Compound  Space group  Method  Result
Sc$_{6}$Mg$_{2}$Fe  Amm2  r2SCAN  net magnetization 0.02 μ_B/atom
P$_{2}$SeO$_{7}$  Pa$\bar{3}$  r2SCAN  electron effective mass m$_{n}$* (density of states) 4.0 m_0; electron effective density of states (Nc) at room temperature 2e+20 per cm³; CB1–CB2 separation 0.00 eV; m$_{h}$* 5.9 m_0; hole DOS mass m$_{dh}$ 20 m_0; valence-band effective DOS at room temperature 2.2e+21 per cm³